Simulation summary

According to PBEsol (partly with r²SCAN force constants) + T-matrix and Boltzmann transport, a Ge_Al center in alpha-alumina (space group R-3c, rhombohedral) (charge state +1, free-carrier scattering neglected, defect concentration 1 × 10²⁰ cm⁻³, directionally averaged) (remark: the same calculation in r2SCAN missed its lab check on dopants that give free carriers; the defect's scattering is probably a little low) has a suppression of the phonon thermal conductivity at 300 K of 13 % and a Δ(1/κ) at 300 K of 4.1 m K/kW.
According to HSE06 (partly with r²SCAN force constants) + T-matrix and Boltzmann transport, a Sn_Mg center in rock-salt magnesium oxide (1E20 defects/cc, defect charge +2, free-carrier scattering off) (remark: the same calculation in r2SCAN missed its lab check on dopants that give free carriers; the defect's scattering is probably a little low) has a suppression of the phonon thermal conductivity at 300 K of 29 % and a Δ(1/κ) at 300 K of 7.4 m K/kW.
At the PBEsol (partly with r²SCAN force constants) + T-matrix and Boltzmann transport level, a Sb_Al center in wurtzite aluminum nitride (isotropic average, with 1e20 neutral defects per cm³) (remark: the same calculation in r2SCAN missed its lab check) shows a suppression of the phonon thermal conductivity at 300 K of 70 % and a Δ(1/κ) at 300 K of 7.6 m K/kW.
At the r²SCAN + T-matrix and Boltzmann transport level, a N_i center in diamond (carbon) (1E20 defects/cc, defect charge -1, free-carrier scattering off) (remark: this method missed its lab check on dopants that give free carriers) shows a suppression of the phonon thermal conductivity at 300 K of 62 % and a Δ(1/κ) at 300 K of 0.70 m K/kW.
At the PBEsol (partly with r²SCAN force constants) + T-matrix and Boltzmann transport level, Mo on C's site in 4H-SiC (space group P63mc) (4H polytype, hexagonal (h) C site, charge +2, Mo relaxed off the site, like an interstitial beside a vacancy, no free-carrier scattering, 1e20 defects/cm³, averaged over directions) (remark: the same calculation in r2SCAN missed its lab check on dopants that give free carriers; the defect's scattering is probably a little low; from a small supercell, whose images affect the defect strongly) shows a suppression of the phonon thermal conductivity at 300 K of 74 % and a Δ(1/κ) at 300 K of 6.6 m K/kW.
At the HSE06 (partly with r²SCAN force constants) + T-matrix and Boltzmann transport level, a S_O center in β-gallium oxide (3-coordinated O site shared by two Ga octahedra, 1×10²⁰ uncharged defects per cm³, orientational average) (remark: the same calculation in r2SCAN missed its lab check; probably a little high, from the phonon mesh) shows a suppression of the phonon thermal conductivity at 300 K of 6.8 % and a Δ(1/κ) at 300 K of 4.5 m K/kW.
According to HSE06 (partly with r²SCAN force constants) + T-matrix and Boltzmann transport, a Ru_B center in cubic boron arsenide (space group F-43m, cubic) (1E20 defects/cc, defect charge +1, free-carrier scattering off) (remark: the same calculation in r2SCAN missed its lab check on dopants that give free carriers; from a small supercell, whose images affect the defect strongly) has a suppression of the phonon thermal conductivity at 300 K of 90 % and a Δ(1/κ) at 300 K of 5.7 m K/kW.
At the r²SCAN + T-matrix and Boltzmann transport level, an Ag_In center in zinc-blende indium phosphide (space group F-43m, cubic) (1E20 defects/cc, defect charge -2, free-carrier scattering off) (remark: this method missed its lab check on dopants that give free carriers; the defect's scattering is probably a little low; the change in the bonds probably reaches beyond the atoms calculated) shows a suppression of the phonon thermal conductivity at 300 K of 52 % and a Δ(1/κ) at 300 K of 17 m K/kW.
According to PBEsol (partly with r²SCAN force constants) + T-matrix and Boltzmann transport, a W_Si center in zinc-blende Ge0.5Si0.5 (1×10²⁰ neutral defects per cm³, each with 2 unpaired electrons, host modeled as ordered) (remark: the same calculation in r2SCAN missed its lab check; leaves out scattering by the defect's spin or reorientation; from a small supercell, whose images affect the defect strongly; the real, disordered material conducts heat much less well) has a suppression of the phonon thermal conductivity at 300 K of 70 % and a Δ(1/κ) at 300 K of 21 m K/kW.
At the PBEsol (partly with r²SCAN force constants) + T-matrix and Boltzmann transport level, a Zn_In center in zinc-blende indium arsenide (space group F-43m, cubic) (1E20 defects/cc, defect charge -1, free-carrier scattering off) (remark: the same calculation in r2SCAN missed its lab check on dopants that give free carriers; the defect's scattering is probably a little low; the change in the bonds probably reaches beyond the atoms calculated; the host's gap nearly or wholly closes in this functional) shows a suppression of the phonon thermal conductivity at 300 K of 16 % and a Δ(1/κ) at 300 K of 9.2 m K/kW.
According to HSE06 (partly with r²SCAN force constants) + T-matrix and Boltzmann transport, an In_Al center in zinc-blende aluminum phosphide (N_defect = 1E+20 cm-3, zero defect charge) (remark: the same calculation in r2SCAN missed its lab check) has a suppression of the phonon thermal conductivity at 300 K of 55 % and a Δ(1/κ) at 300 K of 12 m K/kW.
According to PBEsol (partly with r²SCAN force constants) + T-matrix and Boltzmann transport, a H_i center in 3C-gallium phosphide (1E20 defects/cc, defect charge +1, free-carrier scattering off) (remark: the same calculation in r2SCAN missed its lab check on dopants that give free carriers; the defect's scattering is probably a little low; rough, as an atom is too loosely held to be harmonic) has a suppression of the phonon thermal conductivity at 300 K of 70 % and a Δ(1/κ) at 300 K of 24 m K/kW.
According to r²SCAN + T-matrix and Boltzmann transport, a Be_Zn center in cubic zinc selenide (N_defect = 1E+20 cm-3, zero defect charge) (remark: this method missed its lab check; a lower structure may have been missed; this charge state may not be the stable one) has a suppression of the phonon thermal conductivity at 300 K of 15 % and a Δ(1/κ) at 300 K of 9.4 m K/kW.
At the HSE06 (partly with r²SCAN force constants) + T-matrix and Boltzmann transport level, a Sr_Ga center in zinc-blende gallium arsenide (space group F-43m, cubic) (defect charge -1, Sr in a relaxed off-site position, scattering by free carriers excluded, 1e20 defects per cm³) (remark: the same calculation in r2SCAN missed its lab check on dopants that give free carriers; the defect's scattering is probably a little low; from a small supercell, whose images affect the defect strongly) shows a suppression of the phonon thermal conductivity at 300 K of 61 % and a Δ(1/κ) at 300 K of 34 m K/kW.
At the HSE06 (partly with r²SCAN force constants) + T-matrix and Boltzmann transport level, a C_i center in diamond-cubic germanium (q = +1, S = 1/2, n_def = 1 × 10²⁰ cm⁻³, no scattering by free electrons or holes) (remark: the same calculation in r2SCAN missed its lab check on dopants that give free carriers; leaves out scattering by the defect's spin or reorientation; rough, as its electronic state depends on the k-points) shows a suppression of the phonon thermal conductivity at 300 K of 43 % and a Δ(1/κ) at 300 K of 11 m K/kW.
At the r²SCAN + T-matrix and Boltzmann transport level, a Sn_B center in zinc-blende boron phosphide (space group F-43m, cubic) (1E20 defects/cc, defect charge +1, free-carrier scattering off) (remark: this method missed its lab check on dopants that give free carriers) shows a suppression of the phonon thermal conductivity at 300 K of 71 % and a Δ(1/κ) at 300 K of 5.2 m K/kW.
According to HSE06 (partly with r²SCAN force constants) + T-matrix and Boltzmann transport, an As_O center in bixbyite indium oxide (defect charge +1, As in a relaxed off-site position, scattering by free carriers excluded, 1e20 defects per cm³) (remark: the same calculation in r2SCAN missed its lab check on dopants that give free carriers; the defect's scattering is probably a little low) has a suppression of the phonon thermal conductivity at 300 K of 26 % and a Δ(1/κ) at 300 K of 27 m K/kW.
According to HSE06 (partly with r²SCAN force constants) + T-matrix and Boltzmann transport, an In_Zn center in wurtzite zinc oxide (space group P63mc, hexagonal) (charge state +1, free-carrier scattering neglected, defect concentration 1 × 10²⁰ cm⁻³, directionally averaged) (remark: the same calculation in r2SCAN missed its lab check on dopants that give free carriers; the defect's scattering is probably a little low) has a suppression of the phonon thermal conductivity at 300 K of 22 % and a Δ(1/κ) at 300 K of 5.3 m K/kW.
According to PBEsol (partly with r²SCAN force constants) + T-matrix and Boltzmann transport, a Ta_In center in indium gallium zinc oxide (space group R3m, rhombohedral) (ordered structure, charge state +2, phonon-carrier scattering neglected, defect concentration 1×10²⁰ cm⁻³, directionally averaged) (remark: the same calculation in r2SCAN missed its lab check on dopants that give free carriers; the defect's scattering is probably a little low; the real, disordered material conducts heat much less well; probably a little high, from the phonon mesh) has a suppression of the phonon thermal conductivity at 300 K of 19 % and a Δ(1/κ) at 300 K of 10 m K/kW.
According to r²SCAN + T-matrix and Boltzmann transport, a vacancy on the O sublattice of baddeleyite (zirconia) (O_3c site, defect charge +2, N_def = 1×10²⁰ cm⁻³, scattering by carriers omitted, directional average) (remark: this method missed its lab check on dopants that give free carriers; the defect's scattering is probably a little low; the host's anharmonic force constants fit less well than usual; a lower structure may have been missed; this charge state may not be the stable one) has a suppression of the phonon thermal conductivity at 300 K of 16 % and a Δ(1/κ) at 300 K of 18 m K/kW.
According to HSE06 (partly with r²SCAN force constants) + T-matrix and Boltzmann transport, interstitial Fe in rutile SnO2 (space group P42/mnm) (charge +3, 5 unpaired electrons, no free-carrier scattering, 1e20 defects/cm³, averaged over directions) (remark: the same calculation in r2SCAN missed its lab check on dopants that give free carriers; the defect's scattering is probably a little low; leaves out scattering by the defect's spin or reorientation) has a suppression of the phonon thermal conductivity at 300 K of 44 % and a Δ(1/κ) at 300 K of 16 m K/kW.
At the HSE06 (partly with r²SCAN force constants) + T-matrix and Boltzmann transport level, a vacancy on the Ge sublattice of rutile germanium dioxide (space group P42/mnm, tetragonal) (charge state -4, free-carrier scattering neglected, defect concentration 1 × 10²⁰ cm⁻³, directionally averaged) (remark: the same calculation in r2SCAN missed its lab check on dopants that give free carriers; the defect's scattering is probably a little low; the change in the bonds probably reaches beyond the atoms calculated; a lower structure may have been missed; this charge state may not be the stable one) shows a suppression of the phonon thermal conductivity at 300 K of 34 % and a Δ(1/κ) at 300 K of 10 m K/kW.
According to r²SCAN + T-matrix and Boltzmann transport, interstitial Fe in diamond cubic Si (space group Fd-3m) (neutral, 2 unpaired electrons, 1e20 defects/cm³) (remark: this method missed its lab check; leaves out scattering by the defect's spin or reorientation) has a suppression of the phonon thermal conductivity at 300 K of 45 % and a Δ(1/κ) at 300 K of 4.9 m K/kW.
At the PBEsol (partly with r²SCAN force constants) + T-matrix and Boltzmann transport level, a H_i center in α-beryllium oxide (charge state -1, free-carrier scattering neglected, defect concentration 1 × 10²⁰ cm⁻³, directionally averaged) (remark: the same calculation in r2SCAN missed its lab check on dopants that give free carriers; the defect's scattering is probably a little low) shows a suppression of the phonon thermal conductivity at 300 K of 44 % and a Δ(1/κ) at 300 K of 2.1 m K/kW.
According to PBEsol (partly with r²SCAN force constants) + T-matrix and Boltzmann transport, Ca on Si's site in beta-Si3N4 (space group P63/m) (charge -2, no free-carrier scattering, 1e20 defects/cm³, averaged over directions) (remark: the same calculation in r2SCAN missed its lab check on dopants that give free carriers; the defect's scattering is probably a little low; this method makes the pure crystal's conductivity far too high; a defect's relative effect may be much too large) has a suppression of the phonon thermal conductivity at 300 K of 70 %.
At the r²SCAN + T-matrix and Boltzmann transport level, a vacancy on the In sublattice of wurtzite indium nitride (charge state -3, free-carrier scattering neglected, defect concentration 1 × 10²⁰ cm⁻³, directionally averaged) (remark: this method missed its lab check on dopants that give free carriers; the defect's scattering is probably a little low; a lower structure may have been missed; this charge state may not be the stable one) shows a suppression of the phonon thermal conductivity at 300 K of 72 % and a Δ(1/κ) at 300 K of 22 m K/kW.
At the HSE06 (partly with r²SCAN force constants) + T-matrix and Boltzmann transport level, an Y_B center in c-boron nitride (N_defect = 1E+20 cm-3, zero defect charge) (remark: the same calculation in r2SCAN missed its lab check; from a small supercell, whose images affect the defect strongly) shows a suppression of the phonon thermal conductivity at 300 K of 68 % and a Δ(1/κ) at 300 K of 2.4 m K/kW.
At the HSE06 (partly with r²SCAN force constants) + T-matrix and Boltzmann transport level, interstitial F in wurtzite GaN (space group P63mc) (charge -1, no free-carrier scattering, 1e20 defects/cm³, averaged over directions) (remark: the same calculation in r2SCAN missed its lab check on dopants that give free carriers; the defect's scattering is probably a little low) shows a suppression of the phonon thermal conductivity at 300 K of 30 % and a Δ(1/κ) at 300 K of 1.8 m K/kW.
At the r²SCAN + T-matrix and Boltzmann transport level, a vacancy on Al's site in zinc-blende AlAs (space group F-43m) (charge -3, no free-carrier scattering, 1e20 defects/cm³) (remark: this method missed its lab check on dopants that give free carriers; the defect's scattering is probably a little low; the change in the bonds probably reaches beyond the atoms calculated; a lower structure may have been missed; this charge state may not be the stable one) shows a suppression of the phonon thermal conductivity at 300 K of 70 % and a Δ(1/κ) at 300 K of 24 m K/kW.
At the PBEsol (partly with r²SCAN force constants) + T-matrix and Boltzmann transport level, substitutional vanadium on the Hf site in monoclinic hafnium oxide (space group P21/c, monoclinic) (charge state +1, free-carrier scattering neglected, defect concentration 1 × 10²⁰ cm⁻³, directionally averaged) (remark: the same calculation in r2SCAN missed its lab check on dopants that give free carriers; the defect's scattering is probably a little low; the host's anharmonic force constants fit less well than usual) shows a suppression of the phonon thermal conductivity at 300 K of 14 % and a Δ(1/κ) at 300 K of 13 m K/kW.